Calculations on Al8PAs3Sb4 [C2] with r²SCAN yield a calculated E_g (direct) of 1.526 eV.